Computed values

## C54 NbSi2
GGA-PBE results
lowest ω_opt(Γ) (< 0 if imaginary): 189.4 1/cm

## trigonal LiSbTe2 [P-3m1, no. 164], -2% uniaxial strain along [0001]
MACE-MPA-0 (machine-learned potential) results
lowest ω_opt(Γ) (< 0 if imaginary): 65.22 1/cm